r2SCAN meta-GGA predicts that a neutral vacancy on the I sublattice in AsI6MnTl in P312, #149 (supercell size: 27 atoms, reference: pure elements) has a formation enthalpy of 1.7 eV.